At the r²SCAN level, an O atom (bonded to 2 In and 2 Ga; 3.04 Å from the defect) at interstitial H (charge -1; as H on metal; nearest metals Ga at 1.6 Å, Zn at 1.8 Å, Zn at 2.5 Å, Ga at 2.6 Å and Zn at 2.7 Å) in amorphous InGaZnO4 (cooled at 3 K/ps) (remark: not checked against measurements; a learned potential made the glass; usually not the lowest form at this charge; without the cell's charged background, about 0.2 eV higher per unit of positive charge; with the core hole its sign may differ) shows an O 1s XPS binding energy shift (initial-state approximation) referenced to the mean of all O sites in the defect-free film of 0.17 eV and a defect-induced initial-state shift in the O 1s binding energy of the same atom of 0.07 eV.